DFT results

* interstitial molecular O2 in amorphous In-Ga-Zn-O with In:Ga:Zn of 2:1:1, at a site beside a void where it rests at charge 0 as a triplet O2 molecule, with O bonded to In at 2.56 Å, and O bonded to no metal: HSE06 (relaxed in HSE06) (remark: a learned potential made the glass; not checked against measurements, and a related check on crystals missed; one site in one model) (2−/0) charge transition level below the CBM 0.67 eV, (−/0) charge transition level below the CBM 0.79 eV, (2−/−) charge transition level below the CBM 0.56 eV
* rutile (titanium(IV) oxide), Tc-for-Ti substitution (TcTi), charge +1, spin 1, about C2 symmetry, nucleus: O with 2 Ti at 1.95 to 1.96 Å and 1 Tc at 1.99 Å, 1.99 Å from the atom with the most spin, mean of 2 alike: PBEsol on HSE06 geometries (remark: the sign means little, as η is near 1) electric quadrupole interaction constant eQV_zz/h of O-17 -2.51 MHz
* hexagonal vanadium(III) nitride [P-6m2, No. 187], vacancy-mediated migration of Y, on V's site, paired with a vacancy of V: optB86b-vdW on r2SCAN geometries (remark: the same calculation in r2SCAN missed its lab check; a structure wasn't relaxed in its final electronic state) activation energy of diffusion at a fixed vacancy concentration 1.63 eV
* monoclinic indium gallium zinc oxide [P2/m, No. 10], vacancy–W complex (VZn–WIn), Ga and Zn ordered in rows, charge 0, spin 1/2, on the In site with 6 O at a mean 2.19 Å, about C1 symmetry: DD-PBE0 on HSE06 geometries (remark: sensitive to the k-mesh) total gallium spin population 0.01 electrons, total indium spin population 0.04 electrons, total oxygen spin population 0.19 electrons, total tungsten spin population 0.76 electrons, total zinc spin population 0.01 electrons
* Cl on O's site in amorphous In-Ga-Zn oxide (In:Ga:Zn = 1:2:1): DFT-r2SCAN (remark: a learned potential made the glass; not checked against measurements; a lower hop is often missed; one hop doesn't show how mobile it is) site-to-site standard deviation of the lowest single-hop migration barrier of Cl in charge state +1 0.30 eV
* hafnium zirconate [Pc, No. 7], W-for-Hf substitution (WHf), polar orthorhombic phase, Hf and Zr in alternate (001) planes, charge -1, spin 3/2, about C1 symmetry, nucleus: Zr with 7 O at 2.05 to 2.29 Å, 3.42 Å from the atom with the most spin: DFT-HSE06 (remark: not checked against measurements) ⁹¹Zr quadrupole coupling constant CQ 17.7 MHz, electric field gradient asymmetry parameter 0.77
* reactant complex of the gas-phase abstraction Cu(Me-amd) + H → Cu(CH3NC(CH3)NCH2) + H2, doublet; Me-amd: N,N'-dimethylacetamidinate: ωB97X-D3(BJ) S − ΣS(free reactants) at 298 K, 1 bar -91.3 J/(mol K), additional inter-reactant Cu–H bond distance 1.51 Å, MBO(Cu–H) for the additional bond between reactants 1 and 2 0.90, q_Hirshfeld (first reactant fragment) 0.22 e, summed atomic spin populations Σρ_spin of the reactant 1 fragment 0.90
* (2×2) phase of fcc-site O on Ir(111) at 1/4 ML coverage, C atom (bonded to 2 H, N and C; C-N 1.47 Å, C-C 1.52 Å) of intact adsorbed SiH3(NEt2), coverage 0.98 per nm²: r2SCAN on r2SCAN+rVV10 geometries (remark: at best metastable, as a reacted form is lower) Bader atomic charge q(C) in the electronic ground state 0.36 e, Bader atomic charge q(C) in the core-hole final state, hole charge counted -0.73 e, Bader electrons gained by the adsorbate upon core-hole creation (overestimates the charge transfer) 0.42
* Rh(C2H4)2(acac) adsorbate on Rh(211) in the presence of 5.6 pre-adsorbed Al atoms per nm², 1.78 nm² cell, acac: acetylacetonate: RPBE//rev-vdW-DF2 (remark: the same calculation in rev-vdW-DF2 missed its lab check on clean surfaces; it may split as it lands) adsorption energy E_ads (negative = bound) -0.65 eV
* a single Co adatom on Cu(111) with Mn in a quarter of its top layer: transition-state theory on PBEsol (remark: not checked against measurements; a lower route may have been missed; the added element's arrangement is assumed) surface-diffusion hop rate per path, lowest-barrier direction, 25 °C 1.3e+09 s⁻¹, surface-diffusion hop rate per path, lowest-barrier direction, 100 °C 6.3e+09 s⁻¹, surface-diffusion hop rate per path, lowest-barrier direction, 250 °C 3.7e+10 s⁻¹, surface-diffusion hop rate per path, lowest-barrier direction, 400 °C 1e+11 s⁻¹
* amorphous In-Ga-Zn-O (In:Ga:Zn = 2:3:1), In atom (bonded to 5 O and 1 H; to 6 O without the defect; 2.33 Å from the defect) at an O vacancy holding one H (charge +1; as H on metal; the missing O was bonded to 1 In, 2 Ga and 1 Zn; nearest metals Ga at 2.0 Å, Zn at 2.1 Å, In at 2.3 Å, Ga at 2.4 Å and Ga at 3.4 Å): DFT-r2SCAN (remark: such values missed their lab check, which had only other elements; a learned potential made the glass; includes a lasting rearrangement of the glass) C_Q(¹¹⁵In) 337 MHz, quadrupolar asymmetry parameter ηQ 0.44
* amorphous oxide of Ga and Zn in the atomic ratio 1:1, O atom (bonded to 3 Ga and 1 Zn; to 3 Ga without the defect; 3.84 Å from the defect) at an O vacancy (charge +2; the missing O was bonded to 2 Ga and 1 Zn; nearest metals Ga at 2.0 Å, Ga at 2.1 Å, Zn at 2.1 Å, Ga at 2.2 Å and Ga at 3.2 Å): DFT-r2SCAN (remark: such values missed their lab check; a learned potential made the glass; includes a lasting rearrangement of the glass) NQCC C_Q for ¹⁷O 3.77 MHz, quadrupolar asymmetry parameter ηQ 0.36
* (110) face of GaP, otherwise bare, reaction Ga(C2H5)2* → GaC2H5* + H* + C2H4(g) (β-hydride elimination; the group's β H atom goes to a surface Ga atom that is three or more bonds from its site) at two bonded surface atoms (Ga-H and P-Ga(C2H5)2), 1.25 nm² cell: RPBE//r2SCAN+rVV10 (remark: not checked against measurements) reaction barrier 1.35 eV, reverse energy barrier from the product state before desorption 0.61 eV, overall kinetic barrier (largest E_later − E_earlier over all pairs of states, counting desorption) 1.35 eV
* W(OH)2Br3 + H2O → W(OH)3Br2 + HBr (gas-phase protonolysis): transition-state theory with Eckart tunneling on PW6B95-D3(BJ)//ωB97X-D3(BJ) (remark: the same calculation in ωB97M-V missed its lab check on rates; strong spin-orbit coupling is left out) common logarithm of the high-pressure limiting rate coefficient in cm³ molecule⁻¹ s⁻¹ at 100 °C -16.6, common logarithm of the high-pressure limiting rate coefficient in cm³ molecule⁻¹ s⁻¹ at 200 °C -16.0, common logarithm of the high-pressure limiting rate coefficient in cm³ molecule⁻¹ s⁻¹ at 300 °C -15.6, common logarithm of the high-pressure limiting rate coefficient in cm³ molecule⁻¹ s⁻¹ at 400 °C -15.2
* interstitial H in amorphous In-Sn-Zn oxide (In:Sn:Zn = 4:1:1), 150-atom sample no. 3, Fermi level at the conduction band minimum, against ½H2: HSE06 (relaxed in HSE06) (remark: a learned potential made the glass; not checked against measurements; includes a lasting rearrangement of the glass) E_form at the most stable site (OH beside 2 trapped e⁻, q = -1) 0.41 eV
* Cd-substituted wurtzite ZnS (16.7% cation-site substitution), stress-free, one quasi-random Zn40Cd8S48 cell: DFT (LDA) (remark: not checked against measurements) a 3.793 Å, cell length c 6.223 Å
* amorphous In-Ga oxide (In:Ga = 1:2), O atom (bonded to 1 In and 2 Ga; 2.47 Å from the defect) at an O vacancy (charge +2; the missing O was bonded to 2 In and 2 Ga; nearest metals Ga at 2.3 Å, In at 2.4 Å, Ga at 2.4 Å, In at 2.4 Å and Ga at 3.3 Å): DFT-r2SCAN (remark: such values missed their lab check; a learned potential made the glass) NQCC C_Q for ¹⁷O 5.39 MHz, quadrupolar asymmetry parameter ηQ 0.39
* aqueous cleavage of the Si-O bond of Si(OH)-O at a corner of the cube Si8O12, whose other corners bear H (a cluster model of SiO2) by HF with H3O⁺, 3 further explicit waters, etchant at 1 mol/L, its parts already together, an alternative to the lowest path found, associative path: ωB97M-V/SMD//B3LYP-D4 (remark: this method missed its lab check) activation free energy at 25 °C (largest rise from the reactants or any earlier minimum) 73.0 kJ/mol
* disilicon dinitride oxide, Si primary knock-on atom (PKA), sinoite structure, axes c < b < a, bonded to 3 N and 1 O, 200-atom cell at 0 K, kicked about 3° off the line of one of its bonds, towards that neighbour, 3° from pointing at a bonded neighbour, 97° from the c axis, on a line that passes 0.1 Å from the O atom 1.6 Å ahead, one trajectory after a recoil of 32.6 eV: r2SCAN molecular dynamics final N_vac(N) 0.00, final N_vac(O) 1, final N_vac(Si) 0.00, residual misplaced atom count (interstitial, shifted or anti-site) 1, number of replacement atoms (excluding antisites) 0.00, final displacement of the primary knock-on atom 0.3 Å
* Ce-doped anatase TiO2 (I41/amd) with 1.56% of the Ti sites substituted (4.6×10²⁰ cm⁻³), periodic array of neutral dopants, at the undoped r2SCAN lattice, no spin-orbit coupling: DFT-r2SCAN (remark: the same calculation in HSE06 missed its lab check) theoretical ΔEg on doping (host-like band edges) 0.023 eV
* second transition state in the aqueous cleavage of the Ge-O bond of Ge(OH)F2-OSiH3 (a cluster model of SiGe's oxide) by water, 3 further explicit waters, in pure water, associative path; at this point: Ge-O forms: ωB97M-V/SMD//B3LYP-D4 Wiberg index of the scissile Ge–O bond to the leaving group 0.70, IAO charge on the central Ge atom 1.81 e, net atomic charge of the leaving O from IAO population analysis -0.99 e, Wiberg bond order of the Ge–O bond being formed 0.07
* C diffusion along the Σ7 (321)[-111] symmetric tilt grain boundary in bcc Mo: RPBE (remark: the same calculation in r2SCAN missed its lab check) migration activation energy Em of the C interstitial along [-111] 0.48 eV, migration activation energy Em of the C interstitial along [1-45] 2.50 eV
* CoSi2 [Fm-3m], interstitial In: RPBE on r2SCAN geometries (remark: not checked against measurements; it pushes an atom of Si off its site) dissolution energy of In, referenced to bulk In 3.24 eV
* initially bare Cu2O(111), after adsorbing 0.8 HBr per nm², 1.24 nm² cell: r2SCAN+rVV10 (remark: a rebuilt layer, which a real surface needn't reach; its electronic state is in doubt) mean QTAIM (Bader) atomic charge in the starting surface, surface O subsequently bonded to 1 added H -1.08 e, mean Bader charge of surface O bonded to 1 added H, after modification -1.14 e, dbb(O–Cu), mean over intact back bonds, before modification, surface O bonded to 1 added H 1.796 Å, dbb(O–Cu), mean over intact back bonds, after modification, surface O bonded to 1 added H 1.907 Å